Computed values

Ti3P-type Nb₃Si (P4₂/n, tetragonal)
functional: r²SCAN+rVV10
energy of formation: -0.49 eV/atom

TmVO3 (Pnma)
functional: r²SCAN
energy of formation: -3.36 eV/atom

ScHfSb (P4/nmm, tetragonal)
functional: r²SCAN+rVV10
energy of formation: -0.77 eV/atom

Y32N31 (Pm-3m), no spin
functional: r²SCAN
energy of formation: -1.93 eV/atom